compound  space group  case  theory  remark  density of states within about 0.2 eV of the Fermi level [states/eV per atom]
Ta2Si (tantalum silicide)  I4/mcm, tetragonal  (101) surface, 5.8 Å thick  PBEsol  -  0.857
HfZrTiN3 (hafnium zirconium titanium nitride)  Imm2, orthorhombic  (010) surface, 8.9 Å thick  PBE  -  0.448
MoNi4  I4/m  (001) surface, 7.0 Å film  PBEsol  -  1.004
1T-PtSe2  P-3m1  sheet, 3 layers  PBE  doubtful  0.170